SiBPN4 [R3] was studied in HSE06 hybrid DFT, where its theoretical band gap equals 5.64 eV.
Within r2SCAN+rVV10, Ba5Te4I [Immm] is found to have an avg. Bader vol. (Ba) of 30.2 Å³, an avg. Bader vol. (Te) of 55.9 Å³ and an avg. Bader vol. (I) of 52.7 Å³.
Within r2SCAN meta-GGA, ScZn<sub>11</sub>Si [C2/m] is found to have an interband part of Im ε(ω) at a photon energy of 3 eV of 23 and an interband part of Im ε(ω) at a photon energy of 5 eV of 4.1.
Mg<sub>3</sub>Rh<sub>2</sub>CuIn<sub>3</sub> [P-62m] was studied in r2SCAN meta-GGA, where its V<sub>zz</sub> at the Mg nucleus equals 1.15 ×10²¹ V/m², its magnesium electric field gradient (EFG) asymmetry parameter equals 0.85, its magnitude of the Mg quadrupole coupling constant equals 5.51 MHz, its highest NQR transition frequency for Mg equals 1.49 MHz, its V<sub>zz</sub> at the Rh nucleus equals 0.95 ×10²¹ V/m² and its rhodium electric field gradient (EFG) asymmetry parameter equals 0.00.
Within r2SCAN+rVV10, Pb2BiInS5 [Cmc21] is found to have an avg. Bader vol. (Pb) of 24.3 Å³, an avg. Bader vol. (Bi) of 21.5 Å³, an avg. Bader vol. (In) of 17.4 Å³ and an avg. Bader vol. (S) of 27.0 Å³.
Within r2SCAN meta-GGA, LiRhIn<sub>2</sub> [Fm-3m] is found to have a mean atoms-in-molecules (AIM) charge on Li of 0.85 e, a mean atoms-in-molecules (AIM) charge on Rh of -1.15 e and a mean atoms-in-molecules (AIM) charge on In of 0.15 e.
Within r2SCAN meta-GGA, HfTiMnIn [P4mm] is found to have a reflectance trough wavelength of 420 nm and a reflectivity at the dip of 47 %.
Within r2SCAN+U, Mn<sub>3</sub>Cr<sub>2</sub>Sb(PO<sub>4</sub>)<sub>6</sub> [P1] is found to have a mean atoms-in-molecules (AIM) charge on Mn of 1.74 e, a mean atoms-in-molecules (AIM) charge on Cr of 2.00 e, a mean atoms-in-molecules (AIM) charge on Sb of 3.22 e, a mean atoms-in-molecules (AIM) charge on P of 3.88 e and a mean atoms-in-molecules (AIM) charge on O of -1.49 e.
YScPt [P-62m] was studied in r2SCAN meta-GGA, where its V<sub>zz</sub> at the Y nucleus equals 3.88 ×10²¹ V/m², its yttrium electric field gradient (EFG) asymmetry parameter equals 0.11, its V<sub>zz</sub> at the Sc nucleus equals -1.53 ×10²¹ V/m², its scandium electric field gradient (EFG) asymmetry parameter equals 0.48, its magnitude of the Sc quadrupole coupling constant equals 8.13 MHz and its highest NQR transition frequency for Sc equals 1.70 MHz.
Within r2SCAN meta-GGA, Ca<sub>2</sub>VN<sub>3</sub> [Cmce] is found to have a splitting of the top two valence bands of 0.19 eV.
Ca2In5Bi5 [C2/m] was studied in r2SCAN+rVV10, where its DOS at E<sub>F</sub> equals 0.29 per eV per atom.
Within r2SCAN + SOC, K2LiAl3F12 [R-3m] is found to have a spin splitting of the valence band of 0.00 meV, a valence-band spin-splitting strength α<sub>v</sub> of 0.00 eV Å, a SOC-induced conduction-band spin splitting of 0.00 meV and a SOC-induced spin-splitting parameter α (conduction band) of 0.00 eV Å.
Mg<sub>3</sub>Pd [Pnma] was studied in r2SCAN meta-GGA, where its 400–700 nm absorption cross section per volume of a sphere in water in the small-particle limit equals 18 μm²/μm³ and its 700–1350 nm absorption cross section per volume of a sphere in water in the small-particle limit equals 2.1 μm²/μm³.
Within r2SCAN meta-GGA, Cr<sub>5</sub>NiIr<sub>6</sub> [Immm] is found to have a V<sub>zz</sub> at the Ni nucleus of -0.91 ×10²¹ V/m², a nickel electric field gradient (EFG) asymmetry parameter of 0.33, a magnitude of the Ni quadrupole coupling constant of 3.55 MHz and a highest NQR transition frequency for Ni of 1.81 MHz.
Within r2SCAN meta-GGA, Ta<sub>2</sub>Nb<sub>3</sub>Fe [Cmmm] is found to have a V<sub>zz</sub> at the Ta nucleus of -4.67 ×10²¹ V/m², a tantalum electric field gradient (EFG) asymmetry parameter of 0.35, a magnitude of the Ta quadrupole coupling constant of 358 MHz, a highest NQR transition frequency for Ta of 75.7 MHz, a V<sub>zz</sub> at the Fe nucleus of 2.70 ×10²¹ V/m² and an iron electric field gradient (EFG) asymmetry parameter of 0.90.
Within r2SCAN meta-GGA, CaSc<sub>4</sub>In<sub>5</sub> [P4/mmm] is found to have a V<sub>zz</sub> at the Ca nucleus of -0.55 ×10²¹ V/m², a calcium electric field gradient (EFG) asymmetry parameter of 0.00, a magnitude of the Ca quadrupole coupling constant of 0.539 MHz and a highest NQR transition frequency for Ca of 0.115 MHz.
Ba<sub>5</sub>Zn<sub>4</sub>Al [P4/mmm] was studied in r2SCAN meta-GGA, where its volume per atom equals 34.3 Å³/atom.
Cs2IrOCl5 [Cmcm] was studied in r2SCAN+rVV10, where its hull distance equals 34 meV per atom, its atomization energy per atom equals 3.54 eV per atom, its ρ equals 4.39 g/cc and its formation energy with SOC equals -1.482 eV per atom.
Sc<sub>8</sub>AsTe<sub>4</sub>Se<sub>3</sub> [R-3m] was studied in r2SCAN meta-GGA, where its unscreened Drude plasma energy equals 2.85 eV, its minimum principal-axis bare plasma energy ħω_p,min equals 1.98 eV, its lowest bulk plasmon energy equals 17.36 eV, its α<sub>s</sub> (opaque sample) equals 55 %, its light transmittance τ<sub>v</sub> of a 10 nm layer equals 58 % and its hyperbolic bandwidth equals 0.59 eV.
Ti<sub>4</sub>AuC<sub>2</sub>Sb [P-6m2] was studied in r2SCAN meta-GGA, where its spectral reflectance R(λ) at 450 nm equals 43 %, its spectral reflectance R(λ) at 550 nm equals 50 %, its spectral reflectance R(λ) at 633 nm equals 59 % and its spectral reflectance R(λ) at 650 nm equals 59 %.
CsKFe<sub>2</sub>Br<sub>8</sub> [P-1] was studied in r2SCAN+U+rVV10, where its CBM effective mass equals 35.00 m_0.
V<sub>2</sub>CrCo<sub>3</sub>Ga<sub>2</sub> [Pn-3m] was studied in r2SCAN meta-GGA, where its unscreened Drude plasma energy equals 2.18 eV, its lowest bulk plasmon energy equals 17.10 eV, its α<sub>s</sub> (opaque sample) equals 44 %, its light transmittance τ<sub>v</sub> of a 10 nm layer equals 9 % and its avg. Im ε<sub>inter</sub> for λ from 800 to 2500 nm equals 22.
Within r2SCAN meta-GGA, La<sub>6</sub>Mg<sub>23</sub>As [Fm-3m] is found to have a bare plasma frequency ω<sub>pl</sub> of 2.01 eV, an rms electron group velocity at E<sub>F</sub> of 2.27 ×10⁵ m/s and a bulk resistivity × electron mean free path of 32.2 ×10⁻¹⁶ Ω m².
Within r2SCAN+rVV10, K4Re2OCl10 [I4/mmm] is found to have a volume per atom of 25.0 Å³/atom.
Within r2SCAN+rVV10, C<sub>8</sub>H<sub>18</sub>Br<sub>4</sub>Si<sub>2</sub> [P-1] is found to have a B<sub>0</sub> of 10 GPa.
Sc<sub>8</sub>Co<sub>2</sub>Ru [C2/m] was studied in r2SCAN meta-GGA, where its Sc–Ru nearest-neighbor distance equals 2.50 Å and its Sc–Co nearest-neighbor distance equals 2.55 Å.
Within r2SCAN meta-GGA, Ti<sub>4</sub>MoCo<sub>5</sub> [P4/mmm] is found to have a V<sub>zz</sub> at the Mo nucleus of 0.20 ×10²¹ V/m², a molybdenum electric field gradient (EFG) asymmetry parameter of 0.00, a magnitude of the Mo quadrupole coupling constant of 0.108 MHz and a highest NQR transition frequency for Mo of 0.032 MHz.
Within r2SCAN meta-GGA, Zr<sub>3</sub>MnIr<sub>2</sub> [P4/mmm] is found to have an absolute local spin moment on Mn including SOC of 3.56 Bohr magnetons.
NiZr<sub>4</sub>(PO<sub>4</sub>)<sub>6</sub> [Pc] was studied in r2SCAN+U, where its formation energy per atom equals -2.95 eV per atom.
PbHgO [P4/nmm] was studied in r2SCAN+rVV10, where its number of 2p electrons per oxygen atom in filled states equals 4.9 and its O 2p-band center vs. E<sub>F</sub> (occupied states) equals -3.15 eV.
CaLa2Te3 [Immm] was studied in r2SCAN+rVV10, where its DOS at E<sub>F</sub> equals 0.50 per eV per atom.
LaNb<sub>6</sub>Sn<sub>6</sub> [P6/mmm] was studied in r2SCAN meta-GGA, where its unscreened Drude plasma energy equals 2.29 eV, its minimum principal-axis bare plasma energy ħω_p,min equals 1.46 eV, its lowest bulk plasmon energy equals 16.51 eV, its α<sub>s</sub> (opaque sample) equals 45 %, its light transmittance τ<sub>v</sub> of a 10 nm layer equals 26 % and its hyperbolic bandwidth equals 0.00 eV.